ZnInGaO4 [R3m], P on In's site, ordered model, charge +2, no free-carrier scattering, 1e20 defects/cm³, averaged over directions by r²SCAN + T-matrix and Boltzmann transport (remark: this method missed its lab check on dopants that give free carriers; the defect's scattering is probably a little low; the real, disordered material conducts heat much less well) -> phononic thermal conductivity k$_{ph}$ at 200 K 32.0 W/mK, phononic thermal conductivity k$_{ph}$ at 400 K 14.7 W/mK, phononic thermal conductivity k$_{ph}$ at 600 K 9.71 W/mK
diamond cubic silicon [Fd-3m], W$_{i}$, neutral point defects, number density 1·10²⁰ cm⁻³ by HSE06 (partly with r²SCAN force constants) + T-matrix and Boltzmann transport (remark: the same calculation in r2SCAN missed its lab check; from a small supercell, whose images affect the defect strongly) -> phononic thermal conductivity k$_{ph}$ at 200 K 64.6 W/mK, phononic thermal conductivity k$_{ph}$ at 400 K 40.6 W/mK, phononic thermal conductivity k$_{ph}$ at 600 K 31.0 W/mK
beta-silicon nitride, Ta$_{Si}$, defects of charge +1 at 1×10²⁰ cm⁻³, no scattering by free electrons or holes, mean over crystal directions by HSE06 (partly with r²SCAN force constants) + T-matrix and Boltzmann transport (remark: the same calculation in r2SCAN missed its lab check on dopants that give free carriers; the defect's scattering is probably a little low; this method makes the pure crystal's conductivity far too high) -> phononic thermal conductivity k$_{ph}$ at 200 K 73.5 W/mK, phononic thermal conductivity k$_{ph}$ at 400 K 50.4 W/mK, phononic thermal conductivity k$_{ph}$ at 600 K 38.4 W/mK
4H-SiC [P63mc], Fe on Si's site, 4H polytype, hexagonal (h) Si site, charge -1, 5 unpaired electrons, no free-carrier scattering, 1e20 defects/cm³, averaged over directions by r²SCAN + T-matrix and Boltzmann transport (remark: this method missed its lab check on dopants that give free carriers; the defect's scattering is probably a little low; leaves out scattering by the defect's spin or reorientation) -> phononic thermal conductivity k$_{ph}$ at 200 K 417 W/mK, phononic thermal conductivity k$_{ph}$ at 400 K 161 W/mK, phononic thermal conductivity k$_{ph}$ at 600 K 106 W/mK
zinc-blende aluminum antimonide, antimony vacancies, net charge +3 per defect, number density 1 x 10^20/cm^3, scattering by free charge carriers excluded by HSE06 (partly with r²SCAN force constants) + T-matrix and Boltzmann transport (remark: the same calculation in r2SCAN missed its lab check on dopants that give free carriers; the defect's scattering is probably a little low; a lower structure may have been missed; this charge state may not be the stable one) -> phononic thermal conductivity k$_{ph}$ at 200 K 17.4 W/mK, phononic thermal conductivity k$_{ph}$ at 400 K 11.8 W/mK, phononic thermal conductivity k$_{ph}$ at 600 K 9.36 W/mK
cubic gallium arsenide, Sb$_{As}$, neutral point defects, number density 1·10²⁰ cm⁻³ by r²SCAN + T-matrix and Boltzmann transport (remark: this method missed its lab check) -> phononic thermal conductivity k$_{ph}$ at 200 K 52.0 W/mK, phononic thermal conductivity k$_{ph}$ at 400 K 26.1 W/mK, phononic thermal conductivity k$_{ph}$ at 600 K 17.0 W/mK
zinc-blende GaSb [F-43m], Si on Sb's site, charge -1, no free-carrier scattering, 1e20 defects/cm³ by PBEsol (partly with r²SCAN force constants) + T-matrix and Boltzmann transport (remark: the same calculation in r2SCAN missed its lab check on dopants that give free carriers; the defect's scattering is probably a little low; the host's gap nearly or wholly closes in this functional) -> phononic thermal conductivity k$_{ph}$ at 200 K 32.4 W/mK, phononic thermal conductivity k$_{ph}$ at 400 K 16.5 W/mK, phononic thermal conductivity k$_{ph}$ at 600 K 10.4 W/mK
monoclinic hafnium oxide, Ti$_{Hf}$, charge state 0, defect concentration 1×10²⁰ cm⁻³, orientational average by r²SCAN + T-matrix and Boltzmann transport (remark: this method missed its lab check; the host's anharmonic force constants fit less well than usual) -> phononic thermal conductivity k$_{ph}$ at 200 K 19.2 W/mK, phononic thermal conductivity k$_{ph}$ at 400 K 9.04 W/mK, phononic thermal conductivity k$_{ph}$ at 600 K 6.12 W/mK